Recoil-free γ-ray resonance absorption by iridium-193 in Y2IrPd (space group P4/mmm) was studied in r²SCAN, where its nuclear quadrupole splitting of Ir equals -0.62 mm/s, its Vzz(Ir) equals -4.00 ×10²¹ V/m² and its Ir-site field-gradient asymmetry parameter equals 0.00.
Recoil-free γ-ray resonance absorption by gold-197 in AuSb2 (gold diantimonide) (space group P-3m1) was studied in r2SCAN+rVV10, where its nuclear quadrupole splitting of Au equals 0.43 mm/s, its Vzz(Au) equals 4.03 ×10²¹ V/m² and its Au-site field-gradient asymmetry parameter equals 0.00.
Recoil-free γ-ray resonance absorption by gold-197 in AuTiF6 (space group C2/m) was studied in r2SCAN+rVV10, where its nuclear quadrupole splitting of Au equals -2.17 mm/s, its Vzz(Au) equals -20.4 ×10²¹ V/m² and its Au-site field-gradient asymmetry parameter equals 0.17.
Within r²SCAN, recoil-free γ-ray resonance absorption by gold-197 in Pt4Au2Si7 (space group C2/m) is found to have a nuclear quadrupole splitting of Au of 1.51 mm/s, a Vzz(Au) of 12.7 ×10²¹ V/m² and an Au-site field-gradient asymmetry parameter of 0.88.